Calculated properties

According to a calculation of masses (PBEsol's bands fitted to HSE06's, with spin-orbit coupling), BaSr2Sb2 (P-3m1) has an assured N_v*K* for holes (HSE06) of 1.7 and an assured hole density-of-states effective mass (HSE06) of 1.02 m₀.
At the a calculation of masses (PBEsol's bands fitted to HSE06's, with spin-orbit coupling only for holes) level, CsCaICl2 (Cmcm) (carriers: both) shows an assured N_v*K* for holes (HSE06) of 4.6 and a minimum vertical separation between the two highest valence bands near the VBM (HSE06) of 0.00 eV.
According to HSE, Ra2ZnN2 (I4/mmm) has an assured N_v*K* for holes (HSE06) of 2.8, an assured hole density-of-states effective mass (HSE06) of 1.49 m₀, a smallest vertical energy difference, up to 5 eV, between the electron band and the next band near the conduction band edge in HSE06 of 0.91 eV, an averaged effective mass of the heavier carrier type with the HSE06 hybrid functional of 0.81 m₀ and a HSE06 contrast between electron and hole directions of 23.4.